4H-carborundum, vacancy–hydrogen complex (V_Si–H_i), 4H polytype, Si(h) site, q = 0, S = 3/2, ~C_3v; PBEsol on HSE06 geometries (remark: a state with opposed spins is lower; not HSE06's ground state); net unpaired spin on all carbon atoms combined: 2.69 electrons; net unpaired spin on all hydrogen atoms combined: 0.09 electrons; net unpaired spin on all silicon atoms combined: 0.22 electrons